Compound & Method & Electron affinity energy [eV] \\
\hline
Si(111) terminated with 2/3 H and 1/3 SH & DFT-HSE06 & 4.15 \\
Si-polar 3C-SiC(111) surface with a mixed 2:1 F/Br termination & r2SCAN & 5.81 \\